compound; symmetry; case; expt.; functional; remark; result
Sn2Hg2ZnS5; R3m; -; -; GGA-PBEsol; doubtful: the gap is so narrow that the bands may be inverted; electron effective mass m* 0.85 m_e
TiPd2; I4/mmm; +3% uniaxial strain along [100]; -; PET-OMAD-S (machine-learned potential); -; "total energy per atom referenced to zero strain -1.673 meV/atom; uniaxial stress (tension positive) -1.139 GPa"
Ta2GaC; R3m; -; Ta2GaC (P63/mmc): density = 13.01 g/cm³ (X-ray diffraction); r²SCAN; -; "a 3.086 Å; c-axis lattice parameter 20.56 Å; ρ 13.03 g/cm^3; mean distance to the closest neighbouring atom 2.332 Å; min. NN distance for Ga 2.796 Å"
BaBi2O4; C2/m; +2.4% biaxial strain in the (100) plane; -; HSE06+D3(BJ); -; atomic volume 18.9 Å^3/atom